First-principles data

Task: estimate the r2SCAN with spin–orbit coupling result for orthorhombic strontium aluminum oxide (SrAl2O4) (space group Ama2).
Answer: valence-band spin splitting 0.00 meV and spin splitting of the conduction band 0.00 meV